Computed values

orthorhombic In1 Mn1 Te3 Zr1 (Cmcm); r2SCAN+rVV10; absolute value of the nuclear quadrupole coupling constant of indium 38.8 MHz; highest NQR transition frequency for In 6.43 MHz; principal EFG component V_zz at the Zr site -1.79 ×10²¹ V/m²; (V_xx − V_yy)/V_zz at the Zr site 0.01; absolute value of the nuclear quadrupole coupling constant of zirconium 7.60 MHz; highest NQR transition frequency for Zr 2.28 MHz
tetragonal Cu1 Pd1 V1 (P4/nmm); r2SCAN meta-GGA; ρ × λ (worst axis) 15.0 ×10⁻¹⁶ Ω m²; spin polarization of the current 9 %
Sr3Bi5 (Fdd2); r2SCAN+rVV10; volume per atom 36 Å3/atom
Bi2O(SO4)2 (P-1); r2SCAN meta-GGA; avg. Bader vol. (Bi) 18.5 Å^3; avg. Bader vol. (S) 3.5 Å^3; avg. Bader vol. (O) 14.9 Å^3
rhombohedral Na2 O6 Te1 U1 (R3); r2SCAN shifted to the HSE06 gap; static refractive index n(0) 2.24; high-frequency dielectric constant 5.00; real refractive index (589 nm) 2.39; optical anisotropy Δn in the long-wavelength limit 0.035; 589 nm birefringence 0.048; direct-transition absorption onset at α = 1 × 10⁴ cm⁻¹ 3.09 eV
GdPaTe4 (Imm2); r2SCAN+rVV10; number of electrons in occupied 5d states per Gd atom 2.1; number of electrons in occupied 4f states per Gd atom 7.1; mean energy of the filled gadolinium 4f states measured from the Fermi level -6.04 eV; number of electrons in occupied 6d states per Pa atom 2.8; number of electrons in occupied 5f states per Pa atom 1.8; mean energy of the filled protactinium 5f states measured from the Fermi level -1.34 eV
orthorhombic Fe1 Ga2 Hf1 (Pnma); r2SCAN meta-GGA; number of electrons in occupied 4p states per Ga atom 2.3; mean energy of the filled gallium 4p states measured from the Fermi level -3.52 eV
rhombohedral Ca3 Cu2 Ga7 (R-3m); r2SCAN meta-GGA; spectral width of the hyperbolic regime 0.00 eV; mean imaginary part of the interband dielectric function from 800 to 2500 nm 44